Simulation summary

Calculations on TaNbNi (110) (Fmmm) (film thickness 6.3 Å) with HSE12s yield a density of states within about 0.2 eV of the Fermi level of 0.875 states/eV per atom.
Calculations on a neutral Ge vacancy (site 4 of 4) in Ge3Si4 (I-4m2) (28-atom cell, Ge-rich) with GGA-PBEsol yield a defect formation energy of 2.99 eV.
With GGA-PBEsol, we obtain for a neutral H vacancy (V_{H}) in Mg2FeH6 (Fm-3m) (supercell of 36 atoms) a net spin moment of the cell of 1 μB and a largest spin moment on one atom of 0.490 μB.
With GGA-PBEsol, we obtain for Zr3Zn2O (P4132) (remark: without LO-TO splitting) a top optical phonon of 492 cm⁻¹.
Calculations on N substituting for S (N_{S}) (site 2 of 5) in CdZn7S5Se3 (P3m1) (1 in every 15 substituted) with r²SCAN yield a substitution energy of 3.81 eV.
With HSE, we obtain for As substituting for S (As_{S}) (next to 5 Pb and 1 Sn) in Pb3Sn2S3Te2 (Cm) (1 in every 9 substituted) (remark: doubtful: it includes the strain energy of another functional's geometry) a substitution energy of 1.40 eV.
Calculations on a neutral Sb vacancy (V_{Sb}) in LaIrSb (P31m) (supercell of 27 atoms) with r²SCAN yield a mean outward shift of the defect site's first shell of neighbours of 0.302 Å and a largest shift of a host atom of 0.358 Å.
With MACE-MPA-0 (machine-learned potential), we obtain for K3InBr4 (I4/mmm) a bulk modulus of 15 GPa.